Calculated properties

MgHg2Te3 in I-4m2, (100) surface, 4.6 Å film
functional: DFT-r2SCAN
⟨d$_{NN}$⟩: 2.754 Å
film thickness (nucleus to nucleus): 3.045 Å
shortest interatomic distance d$_{min}$: 2.734 Å

NbTiO$_4$ in I-4m2, (100)-oriented surface, 7.8 Å thick
functional: DFT-PBEsol
⟨d$_{NN}$⟩: 1.876 Å
film thickness (nucleus to nucleus): 6.195 Å
shortest interatomic distance d$_{min}$: 1.776 Å

Cd$_2$MgS$_3$ in P3m1, (11-20)-oriented surface, 4.1 Å thick
functional: DFT-PBEsol
⟨d$_{NN}$⟩: 2.409 Å
film thickness (nucleus to nucleus): 2.471 Å
shortest interatomic distance d$_{min}$: 2.366 Å

PtNi3 in C2/c, (001) surface, 5.5 Å film
functional: DFT-PBE
⟨d$_{NN}$⟩: 2.487 Å
film thickness (nucleus to nucleus): 3.750 Å
shortest interatomic distance d$_{min}$: 2.454 Å